With r2SCAN, we obtain for D022 Pd₃In (applied [100]–[001] shear of +2.4%) a R at 589 nm of 62.67 %, a refractive index at a wavelength of 589 nm of 2.405, an extinction coefficient at 589 nm of 3.765, a refractive index at a wavelength of 193 nm of 1.348 and an extinction coefficient at 193 nm of 1.422. With PBEsol, we obtain for ScBi (P2₁3) a Poisson's ratio ν_H in the Hill approximation of 0.289, a longitudinal sound velocity v_l (polycrystalline) of 3.623 km s⁻¹, a v_t (polycrystal) of 1.974 km s⁻¹ and a Θ_D (elastic) of 225.2 K.